Calculations on the (101) surface of MgSb4Se7 [C2/m] with r2SCAN+rVV10 yield a surface energy γ of 0.4 J m⁻².
With DFT (r2SCAN), we obtain for Ba3O2Cl [P-3m1] an E_form of -2.5 eV atom⁻¹.
Calculations on ordered inverse spinel Zn2TiO4 with DFT (r2SCAN) yield a volumetric mass density of 5.33 g/cc, an energy above the convex hull of competing phases of 12 meV/atom and a cohesion energy of 5.05 eV atom⁻¹. When Zn2TiO4 (spinel, Fd-3m) is measured, the density is 5.295 g/cm³ (X-ray density).
Calculations on Sc4AsS4 [I4/m] with DFT (r2SCAN) yield a r2SCAN resistivity of a square wire of width 8 nm at 300 K, including any spin-orbit correction of 57.9 uOhm cm, a Drude momentum relaxation time of electrons at 300 K in r2SCAN, with any spin-orbit coupling correction included of 15.6 fs, a ρ_ph(77 K) from Ziman's formula (r2SCAN, with any SOC correction) of 3.61 uOhm cm, a bare plasma frequency from the r2SCAN functional, after any correction for spin-orbit effects of 2.92 eV, a phonon-limited TCR at 300 K of 0.394 % per K and a ρ_max/ρ_min over directions (r2SCAN, SOC-corrected where applicable) of 1.13.
With DFT (r2SCAN), we obtain for LiCu2Ge [Fm-3m] a shear modulus G of 45 GPa and a Young's modulus E of 118 GPa.
Calculations on Cu2Zn [P-3m1] with DFT (r2SCAN) yield a B_0 of 140 GPa.
Calculations on Zn4Se3S [I-42m] (temperature: 300, bands: hse06, carriers: electrons, doping: 19) with AMSET without the carriers' screening of phonons (r2SCAN's bands fitted to HSE06's, with spin-orbit coupling) yield an electron mobility at 300 K (AMSET) of 388 cm² V⁻¹ s⁻¹, a second-best-axis μ_n at 300 K computed with AMSET of 375 cm² V⁻¹ s⁻¹, a polar optical phonon (POP) fraction of intrinsic electron scattering at 300 K of 97 %, a polar optical phonon scattering rate of electrons in the pure crystal at 300 K of 27.6 per ps, an AMSET-calculated mobility at 300 K for an electron concentration of 10¹⁹ cm⁻³ of 176 cm² V⁻¹ s⁻¹ and an electrical conductivity σ calculated with AMSET for 10¹⁹ cm⁻³ electron doping at 300 K of 283 S/cm.
With DFT (r2SCAN), we obtain for La2GeP [Cmcm] a volumetric mass density of 5.70 g/cc, an energy above the convex hull of competing phases of 3 meV/atom, a cohesion energy of 5.16 eV atom⁻¹ and a N(E_F) of 0.40 per eV per atom.
Calculations on CuGa3As2Te2 [P-4m2] (temperature: 300) with Boltzmann equation in the hybrid HSE06 yield a HSE06-BTE ⟨κ_l⟩ at 300 K of 11.62 W/m-K, a phonon thermal conductivity κ_ph in the direction where it is lowest, from the Boltzmann equation with HSE06 at 300 K of 7.25 W/m-K, a κ_ph anisotropy ratio (max/min, 300 K, HSE06-BTE) of 1.90, an average phonon linewidth as a percentage of frequency at 300 K from a BTE calculation at the HSE06 level of 0.70 % and a coherence fraction κ_C/κ_L at 300 K (HSE06, BTE) of 1.00 %.
Calculations on A15 Nb3Ga [Pm-3n] with DFT (r2SCAN) yield an rms electron velocity at the Fermi level of 2.97 10⁵ m/s, an a-axis plasma frequency of 4.58 eV, an ω_p,b of 4.58 eV and a plasma frequency ω_p along c of 4.58 eV.
With AMSET (on r2SCAN's bands), we obtain for LuYO3 [P63/mmc] a photodiode electron mobility μ_n of 51.6 cm² V⁻¹ s⁻¹ and a μ_p in the photodiode of 6.7 cm² V⁻¹ s⁻¹.
With r2SCAN+U, we obtain for Ba2Ni(OH)6 [P2_1/c] a B_0 of 44 GPa.